[r2SCAN+rVV10 with HSE06 band edges] tetragonal zirconia-type HfO2(001) with a Ga(010) overlayer: Φ_Bn = 1.67 eV
[r2SCAN with HSE06 band edges] interface between Y and Ga2AsP(110) (remark: this method failed a lab check: a barrier's change between two contacts on one III–V crystal; this method failed a lab check: a barrier's change between two nitrides or other such compounds on Si or Ge): Φ_Bn = 1.15 eV, Φ_Bp = 0.65 eV